Calculated properties

reaction 3 Rh(CH2CHCH2)(CO)2(g) + 4 SiH3CH3(g) → Rh3Si4(s) + 13/3 CH3CHCH2(g) + 6 CO(g) + 13/2 H2(g); r2SCAN+rVV10//rev-vdW-DF2 (remark: this method missed its lab check, putting depositions too far uphill); electronic energy of reaction -0.61 eV; Gibbs free energy change at 200 °C for gaseous reactants and products each at 1 bar -6.87 eV; Gibbs free energy change at 300 °C for gaseous reactants and products each at 1 bar -8.05 eV; Gibbs free energy change at 400 °C for gaseous reactants and products each at 1 bar -9.23 eV
gas-phase ion-pair formation e⁻ + AcOMe → OAc⁻ + CH3⁺ + e⁻, parent molecule: methyl acetate; ωB97M-V//ωB97X-D3(BJ) (remark: not checked against measurements); thermochemical threshold E$_{th}$(0 K) 10.28 eV
wurtzite gallium nitride in P6$_{3}$mc, F$_{N}$-B$_{Ga}$ complex, charge +2, Cs symmetry; RPBE at r2SCAN's lattice; mean separation of the defect's boron atom from 3 neighbouring nitrogen atoms 1.524 angstrom; mean separation of the defect's fluorine atom from 3 neighbouring gallium atoms 2.110 angstrom
F-43m InAs with [Se_As] = 1.1×10²¹ cm⁻³ (6.25% of As sites), periodic array of neutral dopants, at the undoped r2SCAN+rVV10 lattice; DFT-r2SCAN (remark: not checked against measurements; rough, as the carriers share unlike valleys); mean lattice strain Δa/a on cell relaxation 0.435 %; lattice strain Δa/a$_{0}$ normalised by the number of dopant atoms per unit volume 3.92 Å3; computed shift in band-gap energy when only the dopants' lattice strain is included -0.072 eV
the aqueous cleavage of the Si-Sn bond of Si(OH)3-SnH3 (a cluster model of SiGeSn) by water, 3 further explicit waters, in pure water, associative path; r2SCAN-D4/SMD//B3LYP-D4 (remark: this method missed its lab check); free energy of the third intermediate, with the bond cleaved and a new group attached to the centre, with respect to the isolated reactants at 25 °C 31.0 kJ/mol; G(TS4) − G(separated reactants) for Si–O cleavage with H transfer at 25 °C 40.2 kJ/mol; Gibbs energy of the fourth intermediate relative to the separated reactants (with the bond broken and a new group on the center, 25 °C) -7.9 kJ/mol; free energy ΔG at 25 °C of transition state 5 (transfer of hydrogen) relative to the free reactants 3.3 kJ/mol; relative free energy of the product complex (PC) at 25 °C, with the sum of the isolated reactants set to zero -78.2 kJ/mol
Rh(c-C(CH$_{2}$)CHCHCHCH)* → Rh* + c-C(CH$_{2}$)CHCHCHCH* on Rh(111); r2SCAN+rVV10//rev-vdW-DF2 (remark: this method puts whole depositions too far uphill; the slab's lower magnetic state isn't used); ΔE$_{rxn}$ (species adsorbed separately) 0.04 eV
β-silicon nitride, P$_{Si}$ center, charge 0, spin 1/2, about C1 symmetry, nucleus: Si with 4 N at 1.72 to 1.74 Å, 3.13 Å from the atom with the most spin; DD-PBE0 on HSE06 geometries (remark: this charge is never the stable one; the isotropic part lacks core polarization); ²⁹Si isotropic hf coupling (A$_{xx}$ + A$_{yy}$ + A$_{zz}$)/3 -94.8 MHz; ²⁹Si anisotropic HFCC A$_{aniso}$ (A∥ = A$_{iso}$ + 2A_aniso) -5.32 MHz
surface reaction CH$_{3}$C* → CH$_{2}$C* + H* on the Si-terminated IrSi(011) surface (axes b < a < c); harmonic transition-state theory on r2SCAN+rVV10//rev-vdW-DF2 (remark: the same calculation in rev-vdW-DF2 missed its lab check on barriers); log10 of the forward rate coefficient in s⁻¹ at 200 °C 7.2; log10 of the forward rate coefficient in s⁻¹ at 300 °C 8.0; log10 of the forward rate coefficient in s⁻¹ at 400 °C 8.6; log₁₀(k_−1/s⁻¹), reverse step, per site with θ = 1 for each reacting adsorbate, T = 300 °C 6.8